Computed values

Cmcm V2B3(010) on P42/mnm GeO2(110) / r²SCAN+rVV10 (remark: this method failed a lab check: work of separation) / work of separation: 2.43 J/m²
CdF$_{2}$(110) with a NdPt$_{2}$(100) overlayer, fit 2 / r²SCAN+rVV10 (remark: this method failed a lab check: work of separation) / work of separation: 2.30 J/m²